Calculated properties

Q: What does HSE06 ΔSCF on r²SCAN geometries give for an In atom (with a share of the trapped electrons; neighbours O at 2.10, 2.12 and 2.15 Å; nearest metal Ga at 2.60 Å; 4.62 Å from the defect) at interstitial H (charge -1; as a hydroxyl; nearest metals Ga at 2.5 Å, In at 2.6 Å, In at 2.8 Å, In at 2.8 Å and In at 3.1 Å) in a-InGaZnO4 at a low density of 5.24 g/cm³ (remark: not checked against measurements; a learned potential made the glass; metals trap two of the electrons, and in HSE06 such forms are almost never as stable as charge +1; without the cell's charged background, about 0.2 eV higher per unit of positive charge)?
A: The In 3d core-level shift (CLS) from the mean In binding energy in the pristine film is -0.12 eV.